Computed values

When an O atom (bonded to 2 In and 2 Zn; 3.68 Å from the defect) at interstitial H (charge +1; as a hydroxyl; nearest metals Zn at 2.3 Å, In at 2.5 Å, In at 2.6 Å, In at 2.8 Å and In at 2.9 Å) in amorphous In-Zn oxide (In:Zn = 1:2) is calculated with r2SCAN (remark: not checked against measurements; a learned potential made the glass; without the cell's charged background, about 0.2 eV higher per unit of positive charge; with the core hole its sign may differ), the initial-state O 1s binding-energy shift (relative to its element's mean in the defect-free film) is -0.06 eV and the initial-state O 1s binding-energy shift (relative to the same atom without the defect) is 0.08 eV.
When an O atom (bonded to 3 In; to 4 In without the defect; 3.40 Å from the defect) at interstitial H (charge -1; as a hydroxyl; nearest metals In at 2.5 Å, In at 2.5 Å, In at 2.6 Å, In at 2.9 Å and In at 2.9 Å) in amorphous In-Zn oxide (In:Zn = 5:1) is calculated with r2SCAN (remark: not checked against measurements; a learned potential made the glass; the structure isn't a minimum in HSE06; it may ionize in a larger cell; metals trap two of the electrons, and in HSE06 such forms are almost never as stable as charge +1; includes a lasting rearrangement of the glass; without the cell's charged background, about 0.2 eV higher per unit of positive charge; with the core hole its sign may differ), the initial-state O 1s binding-energy shift (relative to its element's mean in the defect-free film) is -1.04 eV and the initial-state O 1s binding-energy shift (relative to the same atom without the defect) is -1.14 eV.
We ran r2SCAN on an O atom (neighbours Zn at 1.88 Å (which has 4 O), Zn at 1.95 Å (4 O), Zn at 1.99 Å (4 O), Zn at 2.02 Å (4 O); 2.68 Å from the defect) at an O vacancy with one H 2.3 Å away (charge -1; as H on metal; the missing O was bonded to 2 Ga and 1 Zn; the metals nearest to the vacant site are Ga at 1.6 Å, Ga at 1.8 Å, Zn at 2.5 Å, Zn at 2.9 Å and Zn at 3.3 Å) in amorphous Ga-Zn oxide (Ga:Zn = 1:5) (remark: not checked against measurements; a learned potential made the glass; metals trap two of the electrons, and in HSE06 such forms are almost never as stable as charge +1; without the cell's charged background, about 0.2 eV higher per unit of positive charge; with the core hole its sign may differ) and found that its initial-state O 1s binding-energy shift (relative to its element's mean in the defect-free film) is -0.67 eV and its initial-state O 1s binding-energy shift (relative to the same atom without the defect) is -0.48 eV.
We ran r2SCAN on an O atom (bonded to 2 Ga and 1 Zn; 2.89 Å from the defect) at interstitial H (charge +1; as a hydroxyl; nearest metals Ga at 2.5 Å, Zn at 2.6 Å, Ga at 3.2 Å, Zn at 3.3 Å and Ga at 3.3 Å) in amorphous Ga-Zn oxide (Ga:Zn = 2:1) (remark: not checked against measurements; a learned potential made the glass; includes a lasting rearrangement of the glass; without the cell's charged background, about 0.2 eV higher per unit of positive charge; with the core hole its sign may differ) and found that its initial-state O 1s binding-energy shift (relative to its element's mean in the defect-free film) is -0.17 eV and its initial-state O 1s binding-energy shift (relative to the same atom without the defect) is -0.01 eV.
We ran r2SCAN on an O atom (bonded to 4 In; 3.11 Å from the defect) at an O vacancy holding one H (charge -1; as H on metal; the missing O was bonded to 1 In and 2 Ga; nearest metals In at 1.7 Å, Ga at 1.9 Å, Ga at 2.4 Å, In at 3.2 Å and Ga at 3.4 Å) in indium gallium oxide (amorphous, 2 In per 1 Ga) (remark: not checked against measurements; a learned potential made the glass; it may ionize in a larger cell; metals trap two of the electrons, and in HSE06 such forms are almost never as stable as charge +1; without the cell's charged background, about 0.2 eV higher per unit of positive charge; with the core hole its sign may differ) and found that its initial-state O 1s binding-energy shift (relative to its element's mean in the defect-free film) is 0.22 eV and its initial-state O 1s binding-energy shift (relative to the same atom without the defect) is -0.18 eV.
We ran r2SCAN on an O atom (bonded to 3 Ga; 3.75 Å from the defect) at interstitial H (charge -1; as a hydroxyl; nearest metals Ga at 2.4 Å, Ga at 2.6 Å, In at 2.7 Å, Ga at 2.9 Å and In at 2.9 Å) in amorphous In-Ga oxide (In:Ga = 1:2) (remark: not checked against measurements; a learned potential made the glass; metals trap two of the electrons, and in HSE06 such forms are almost never as stable as charge +1; includes a lasting rearrangement of the glass; without the cell's charged background, about 0.2 eV higher per unit of positive charge; with the core hole its sign may differ) and found that its initial-state O 1s binding-energy shift (relative to its element's mean in the defect-free film) is 0.61 eV and its initial-state O 1s binding-energy shift (relative to the same atom without the defect) is 0.06 eV.
When an O atom (bonded to 1 In and 3 Zn; 3.43 Å from the defect) at an O vacancy holding one H (charge +1; as H on metal; the missing O was bonded to 1 In and 3 Zn; nearest metals Zn at 1.8 Å, Zn at 2.0 Å, In at 2.4 Å, Zn at 2.5 Å and Zn at 3.0 Å) in indium zinc oxide (amorphous, 1 In per 3 Zn) is calculated with r2SCAN (remark: not checked against measurements; a learned potential made the glass; without the cell's charged background, about 0.2 eV higher per unit of positive charge; with the core hole its sign may differ), the initial-state O 1s binding-energy shift (relative to its element's mean in the defect-free film) is 0.12 eV and the initial-state O 1s binding-energy shift (relative to the same atom without the defect) is 0.06 eV.
When an O atom (bonded to 4 In; 3.54 Å from the defect) at interstitial H (charge +1; as a hydroxyl; nearest metals In at 2.5 Å, In at 2.6 Å, In at 2.7 Å, In at 2.8 Å and In at 3.0 Å) in In2O3 (amorphous) is calculated with r2SCAN (remark: not checked against measurements; a learned potential made the glass; without the cell's charged background, about 0.2 eV higher per unit of positive charge; with the core hole its sign may differ), the initial-state O 1s binding-energy shift (relative to its element's mean in the defect-free film) is 0.77 eV and the initial-state O 1s binding-energy shift (relative to the same atom without the defect) is 0.26 eV.
When an O atom (neighbours Ga at 1.88 Å (which has 4 O), Ga at 1.96 Å (5 O), Ga at 2.02 Å (5 O); 2.61 Å from the defect) at an O vacancy (charge +2; the missing O was bonded to 1 In and 2 Ga; nearest metals In at 1.8 Å, Ga at 2.2 Å, Ga at 2.5 Å, In at 3.2 Å and Ga at 3.5 Å) in a-InGaZnO (In:Ga:Zn = 1:4:1) is calculated with r2SCAN (remark: not checked against measurements; a learned potential made the glass; includes a lasting rearrangement of the glass; without the cell's charged background, about 0.2 eV higher per unit of positive charge; with the core hole its sign may differ), the initial-state O 1s binding-energy shift (relative to its element's mean in the defect-free film) is 0.23 eV and the initial-state O 1s binding-energy shift (relative to the same atom without the defect) is 0.57 eV.
We ran r2SCAN on an O atom (bonded to 1 Ga and 3 Zn; 2.45 Å from the defect) at an O vacancy holding one H (charge +1; as H on metal; the missing O was bonded to 1 Ga and 3 Zn; nearest metals Zn at 1.8 Å, Zn at 1.8 Å, Zn at 2.2 Å, Ga at 2.7 Å and Zn at 3.3 Å) in amorphous In-Ga-Zn oxide (In:Ga:Zn = 1:1:2) (remark: not checked against measurements; a learned potential made the glass; without the cell's charged background, about 0.2 eV higher per unit of positive charge; with the core hole its sign may differ) and found that its initial-state O 1s binding-energy shift (relative to its element's mean in the defect-free film) is 0.23 eV and its initial-state O 1s binding-energy shift (relative to the same atom without the defect) is 0.42 eV.
We ran r2SCAN on an O atom (bonded to 3 In; to 4 In without the defect; 2.29 Å from the defect) at an O vacancy holding two H (charge 0; as two H on metals; the missing O was bonded to 3 In and 1 Zn; nearest metals In at 2.0 Å, In at 2.1 Å, In at 2.4 Å, Zn at 2.7 Å and In at 3.3 Å) in indium zinc oxide (amorphous, 2 In per 1 Zn) (remark: not checked against measurements; a learned potential made the glass; with the core hole its sign may differ) and found that its initial-state O 1s binding-energy shift (relative to its element's mean in the defect-free film) is -0.48 eV and its initial-state O 1s binding-energy shift (relative to the same atom without the defect) is -0.39 eV.
When an O atom (bonded to 1 In, 1 Ga and 1 Zn; 2.65 Å from the defect) at interstitial H (charge +1; as a hydroxyl; nearest metals Zn at 2.3 Å, Ga at 2.6 Å, Ga at 2.7 Å, In at 2.9 Å and Zn at 2.9 Å) in amorphous In-Ga-Zn oxide (In:Ga:Zn = 1:1:4) is calculated with r2SCAN (remark: not checked against measurements; a learned potential made the glass; without the cell's charged background, about 0.2 eV higher per unit of positive charge; with the core hole its sign may differ), the initial-state O 1s binding-energy shift (relative to its element's mean in the defect-free film) is -0.04 eV and the initial-state O 1s binding-energy shift (relative to the same atom without the defect) is 0.04 eV.